Computed values

compound	symmetry	system	theory	remark	result
Ca3Hf2TaN6(100) surface	C2/m	20.8 Å film	DFT (r2SCAN)	-	E_surf 1.16 J m-2
TaV2SnS8	P2/m	substitutional Al impurity at the vanadium site (Al(V)) (site 2 of 2), 1 in 4	HSE06+D3(BJ)	-	density of states N(E) averaged over approximately E_F ± 0.4 eV 0.231 states/eV per atom; degree of spin polarisation around E_F 62.18 %; total spin magnetic moment of the cell 4.014 μB; maximum atom-resolved spin moment 1.785 μB
RuCl2Br	Cc	neutral Cl vacancy (site 1 of 2), 32-atom cell	r2SCAN+D3(BJ)	-	density of states N(E) averaged over approximately E_F ± 0.4 eV 0.629 states/eV per atom
Sn4GeS5Se5	Cm	free-standing 2D crystal, 1 layer	HISS+SOC	-	calculated min. direct gap 1.607 eV
BaZnGa	P63/mmc	-	DFT (PBEsol)	-	density of states N(E) averaged over approximately E_F ± 0.4 eV 0.861 states/eV per atom
CaScPt2Ga2	P-3m1	-	PET-OMAD-S (machine-learned potential)	-	lowest zone-center optical phonon frequency (negative if imaginary) 64.78 cm⁻¹
GaAl5P4As2	Cm	C substituting for P (site 1 of 4), 25% C	DFT (r2SCAN)	-	unit-cell parameter a 14.39 Å; b 3.666 Å; c-axis length 9.194 Å; average nearest-neighbor distance at the 4-coordinate dopant site 2.029 Å; relative change in volume per atom -8.400 %
FrCdP	P4/nmm	(100) surface, 11.2 Å film	DFT (PBEsol)	-	electron affinity 2.83 eV
rubidium hydrogen sulfide(010) surface	P2_1/m	20.2 Å film	DFT (PBEsol)	-	E_surf 0.20 J m-2
2H-niobium disulphide	-	substitutional vanadium impurity at the Nb site, 1 in 8	DFT (PBEsol)	doubtful: it includes the strain energy of another functional's geometry	ΔE_sub 0.69 eV
Ca3Ir2Ge4	C2/m	(010) surface, 8.6 Å film	DFT (PBEsol)	-	density of states N(E) averaged over approximately E_F ± 0.2 eV 0.488 states/eV per atom
orthorhombic LaGaO3	Pnma	Sr substituting for La, 1 in 8	DFT (PBEsol)	doubtful: the moment doesn't fit the electron count, so bands are partly filled on this k-mesh	total spin magnetic moment of the cell 0.575 μB; maximum atom-resolved spin moment 0.036 μB
Fe3AlGe	R-3m	-	DFT (r2SCAN)	-	net magnetization 1.35 μB/atom
Mo2V2S5Se3	Pm	neutral antisite Se on the Mo sublattice (Se(Mo)) (next to 6 S), 24-atom cell	vdW-DF2	-	density of states N(E) averaged over approximately E_F ± 0.4 eV 0.497 states/eV per atom
Zr2Mo3Ir	P6_3/mmc	-	PET-OMAD-S (machine-learned potential)	-	E_form -0.36 eV per atom
InGa4NAs4(11-20) surface	R3m	3.9 Å film	DFT (PBEsol)	-	E_surf 0.51 J m-2